compound & case & functional & remark & binding energy (positive if bound) relative to interstitial H 6.8 Å into the 4H-SiC (Fermi level at the VBM of 4H-SiC) [eV] \\
\hline
C_Si with added H near the interface of SiO2 on the 4H polytype of SiC, (11-20) face & site 2.3 Å into 4H-SiC from slab interface 1 & r2SCAN meta-GGA & one site in one model; its depth differs with its charge; not checked against measurements & 1.71 \\